Q: What does r²SCAN give for C3H2F3N3S (P21/c)?
A: The r2SCAN gap without the coupling is 3.39 eV.

Q: What does r²SCAN give for C12H17NO3 (P-1)?
A: The r2SCAN gap without the coupling is 4.05 eV.